Simulation summary

DFT-PBEsol gives VGaO₄ (P2/c, No. 13) (remark: without LO-TO splitting) a highest phonon wavenumber at q = 0 (without LO–TO splitting) of 816 cm⁻¹. PET-OMat-S (machine-learned potential) predicts that InMgCsBr₂Cl₄ (C2, No. 5) (remark: without LO-TO splitting) has a highest phonon wavenumber at q = 0 (without LO–TO splitting) of 284 cm⁻¹.